r2SCAN gives trigonal tellurium (space group No. 152) a lattice parameter along the a axis of 4.603 Å, a cell length c of 5.914 Å, a crystal density of 5.859 g/cc, an average nearest-neighbor distance of 2.834 Å, a smallest first-neighbour distance of tellurium of 2.834 Å and a first-shell Te bond distance (max.) of 2.834 Å. As measured, Te (P3121) has a = 4.457, c = 5.926 Å (α (γSe type), 298 K) and a density of 6.25 g/cm³ (hexagonal-rhombohedral).
r²SCAN+SOC gives TaRh (space group P21/m) an E_form of -0.50 eV/atom.